Calculated properties

TaNbC2, (10-10) film, about 8 Å thick, with Si for the outermost C
functional: PBEsol
DOS within ~0.2 eV of E$_{F}$: 0.764 states/eV per atom

(100) dimanganese antimonide surface (P4/nmm, No. 129), 7.7 Å thick film
functional: r2SCAN
remark: not the ground state; doubtful: it includes the strain energy of another functional's geometry
surface energy γ: 0.9 J m⁻²

Hf2ZrS4Se2 (C2/m), neutral Zr interstitial, 27-atom cell, from the pure elements
functional: r2SCAN+D3(BJ)
formation energy: -1.6 eV

TaSiC$_{2}$ (P6$_{3}$mc, No. 186), neutral Si vacancy, pure-element reservoirs, 32-atom supercell
functional: PET-OMat-S (machine-learned potential)
formation energy: 4.0 eV

ZrTi2N3 (Immm)
functional: PBEsol
DOS within ~0.2 eV of E$_{F}$: 0.418 states/eV per atom

Hf$_{3}$S$_{5}$Se (P3m1, No. 156), P at the S position (site 5 of 5), substitution level 1/20
functional: PBE+D3(BJ)
cell length a: 3.617 angstrom
unit cell dimension c: 17.29 angstrom
⟨d$_{NN}$⟩ (dopant site, 3-fold coordination): 2.561 angstrom
change in cell volume per atom: -1.027 %

rutile-type silica, neutral Si vacancy, 24-atom simulation cell, O-rich chemical potentials
functional: PBE
remark: doubtful
formation energy: 5.6 eV

In2Ga3As3Sb2 (P1), Si substituting for Sb (next to 1 Ga and 3 In), 1 in 6
functional: PBEsol
remark: doubtful
substitution energy E$_{sub}$: 0.7 eV

SnGeSSe (P2$_{1}$/m, No. 11), two-dimensional structure, 2-layer slab
functional: HSE06@PBE
ionization energy: 4.9 eV

InBiSe$_{3}$, neutral In vacancy in a sheet, 20-atom supercell
functional: PBE
largest on-site spin moment: 0.236 μ_B

Li$_{3}$NaH$_{4}$ (Pm$\bar{3}$m, No. 221)
functional: PBE
static dielectric constant ε$_{0}$: 27

Zr$_{2}$Hf$_{2}$CN$_{3}$ (P$\bar{3}$m1, No. 164), neutral N-on-C antisite, pure-element reservoirs, 32-atom supercell
functional: PBE
remark: doubtful: it includes the strain energy of another functional's geometry
formation energy: -2.0 eV

willemite-II silicon nitride, C at the N position, substitution level 1/16
functional: WC
M$_{tot}$ per cell: 1 μ_B
largest on-site spin moment: 0.365 μ_B

C15 yttrium dialuminide
functional: PBEsol
remark: doubtful
DOS within ~0.4 eV of E$_{F}$: 0.505 states/eV per atom

(110) Ti$_{2}$HfN$_{3}$ surface (I4/mmm, No. 139), 6.5 Å thick film
functional: PBEsol
average distance from each atom to its closest neighbor: 2.063 angstrom
geometric slab thickness excluding atomic radii: 4.540 angstrom
closest atom–atom distance: 1.979 angstrom

PdPtGe2 (Pmn21)
functional: SevenNet-l3i5 (machine-learned potential)
K$_{0}$: 121 GPa